Computed values

cubic Mo3Si (Pm-3n), Br trapped at a vacancy of Si, Br next to 12 Mo by r2SCAN (remark: not checked against measurements; the small cell strains the interstitial, raising its energy) => interstitial Br–vacancy binding energy without zero-point correction (positive = attractive) 8.21 eV, vacancy trapping energy of interstitial bromine with zero-point correction (positive when trapping is favorable) 8.24 eV